- Mg2MnNb2O8 [C2/c]: r2SCAN+U gap slope with pressure -39.3 meV/GPa, calculated gap slope with log volume 5.56 eV, calculated least direct gap slope with log volume 5.54 eV, log moment slope with log volume 0.12, hydrostatic bulk modulus 141 GPa